With rev-vdW-DF2, we obtain for AlCl3 adsorbed on Al-terminated Al3Ta(110) precovered with 8.6 F per nm² (1.4 nm² cell) (remark: this method missed its lab check on clean surfaces; the surface itself rearranges; it binds differently on the clean surface) a change in adsorption energy from the clean surface (positive if weaker) of 0.99 eV.
With optB88-vdW//rev-vdW-DF2, we obtain for Ni(CH2CHCH2)Cp adsorbed on Ni-terminated δ-Ni2Si(100) (axes b < a < c) precovered with 7.6 H per nm² (supercell area of 1.05 nm²) (remark: the same calculation in rev-vdW-DF2 missed its lab check on clean surfaces; it binds differently on the clean surface) a change in adsorption energy from the clean surface (positive if weaker) of 1.32 eV.